According to hybrid DFT (HSE06), a Ti vacancy in a stack of amorphous HfO2 between TiN(001) electrodes with 5.2 more O per nm² (in the electrode's outer plane at interface 1, at a site bonded to 5 N + 1 O, 8.6×10¹³ per cm²) (remark: one site in one model; includes another atom's leaving its site; only its sign was checked against measurements) has a change in electron barrier height, ΔΦ_B,n (positive = higher EWF) of -0.02 eV. At the LAK level, the N-for-O substitutional defect in an m-HfO₂(010) MIM capacitor (W(110) electrodes, excess O of 5.6 × 10¹⁴ atoms/cm²) (N = 9.4×10¹³ cm⁻², 1.7 Å from the electrode's outermost plane at interface 1, site with 2 Hf and 2 W bonds) (remark: one site in one model; only its sign was checked against measurements) shows a change in electron barrier height, ΔΦ_B,n (positive = higher EWF) of 0.10 eV. At the DFT-PBEsol level, La_Hf in TiN(111)/o-Hf₀.₅Zr₀.₅O₂/TiN(111) (O excess of 5.6 nm⁻²) (2.8 Å from the outermost electrode plane at interface 1, site bonded to 7 O, 6.3×10¹³ cm⁻²) (remark: one site in one model; the oxide holds a little charge at the Fermi level; only its sign was checked against measurements) shows a change in electron barrier height, ΔΦ_B,n (positive = higher EWF) of 0.08 eV. According to hybrid DFT (HSE06), an N vacancy in a stack of amorphous Ta2O5 between TiN(001) electrodes with 5.2 more O per nm² (4.3 Å inside the electrode from interface 1, at a site bonded to 6 Ti, 8.6×10¹³ per cm²) (remark: one site in one model; only its sign was checked against measurements) has a change in electron barrier height, ΔΦ_B,n (positive = higher EWF) of 0.06 eV. At the hybrid DFT (HSE06) level, an O vacancy in a Ti₃AlC(001)/amorphous HfO₂/Ti₃AlC(001) stack (4-fold Hf-coordinated site in a-HfO₂, 3.8 Å from the electrode's outermost plane at interface 1, 7.2×10¹³ cm⁻²) (remark: one site in one model; includes a false magnetism of the electrode; only its sign was checked against measurements) shows a change in electron barrier height, ΔΦ_B,n (positive = higher EWF) of 0.02 eV. At the DFT (r2SCAN) level, C_O in the W(110)/a-SiO₂/W(110) stack with 1.8 excess O per nm² (N = 8.8×10¹³ cm⁻², 1.2 Å from the electrode's outermost plane at interface 1, site with 1 Si and 2 W bonds) (remark: one site in one model; only its sign was checked against measurements) shows a change in electron barrier height, ΔΦ_B,n (positive = higher EWF) of 0.06 eV. According to LAK, the Y_Al substitution in the TiN(001)/amorphous Al₂O₃/TiN(001) sandwich containing 5.2 extra O per nm² (3.6 Å from the electrode's outer plane at interface 1, in the amorphous Al2O3, at a site bonded to 1 N + 5 O, 8.6×10¹³ per cm²) (remark: one site in one model; the defect moves or rebonds away from this site; includes a wider rearrangement of the stack; another form of the defect shifts it differently; only its sign was checked against measurements) has a change in electron barrier height, ΔΦ_B,n (positive = higher EWF) of -1.01 eV. According to DFT-PBEsol, V_O in the a-SiO₂/Ru(0001) stack (two Ru(0001) electrodes, O excess of 1.1 nm⁻²) (N = 10.5×10¹³ cm⁻², 2.0 Å from the electrode's outermost plane at interface 1, site with 1 Ru and 1 Si bonds) (remark: one site in one model; only its sign was checked against measurements) has a change in electron barrier height, ΔΦ_B,n (positive = higher EWF) of 0.11 eV. At the LAK level, the O vacancy in TaC(001)/m-HfO₂(001)/TaC(001) (N = 7.5×10¹³ cm⁻², 2.1 Å from the electrode's outermost plane at interface 1, site with 2 Hf and 1 Ta bonds) (remark: one site in one model; includes another atom's leaving its site; only its sign was checked against measurements) shows a change in electron barrier height, ΔΦ_B,n (positive = higher EWF) of -0.01 eV. According to hybrid DFT (HSE06), O interstitial in a Mo(110)/monoclinic HfO₂(010)/Mo(110) stack (at interface 2, 1.4 Å away from the last atomic plane of the electrode, 9.4×10¹³ cm⁻²) (remark: one site in one model; only its sign was checked against measurements) has a change in electron barrier height, ΔΦ_B,n (positive = higher EWF) of 0.11 eV. At the DFT (r2SCAN) level, Al on Mo's site in a stack of amorphous Al2O3 between Mo(110) electrodes with 6.2 more O per nm² (1.0 Å from the electrode's outer plane at interface 1, at a site bonded to 6 Mo + 3 O, 8.9×10¹³ per cm²) (remark: one site in one model; only its sign was checked against measurements) shows a change in electron barrier height, ΔΦ_B,n (positive = higher EWF) of -0.05 eV. At the hybrid DFT (HSE06) level, H-for-O substitution in the amorphous HfO₂ layer of an Ru(0001)-electrode stack (N = 10.5×10¹³ cm⁻², 1.0 Å from the electrode's outermost plane at interface 1, site with 3 Hf and 1 Ru bonds) (remark: one site in one model; the defect moves or rebonds away from this site; run without spin; only its sign was checked against measurements) shows a change in electron barrier height, ΔΦ_B,n (positive = higher EWF) of -0.21 eV.